Computed values

Task: estimate the PET-MAD, by classical dynamics result for orthorhombic LiRhSiO4 (space group Imma, No. 74) (element: Li, temperature: 1200, vacancies: 2).
Answer: log₁₀ Li-ion conductivity (or upper bound) at 1200 K with 2% Li vacancies from MD with a universal interatomic potential -0.99 S/cm and activation energy of lithium self-diffusion with 2% vacancies on the lithium sublattice from molecular dynamics with a universal machine-learning interatomic potential 0.59 eV